Calculated properties

Q: What does LC-ωPBE-D3(BJ)/SMD//B3LYP-D4 give for hydrolysis of the Si–N bond in the silicon nitride cluster model SiF3-NHSiH3 by water in aqueous solution (associative mechanism, in pure water, 6 extra water molecules treated explicitly) (remark: this method missed its lab check; rough, as its top isn't a saddle; ωB97M-V's Si-N barriers are far below those from measured etch rates)?
A: The largest free energy barrier at 25 °C measured from the reactants or any preceding minimum is 26.8 kJ mol⁻¹ and the log10 of the Eyring rate constant per bond (s⁻¹) in pure water at 25 °C is 8.1.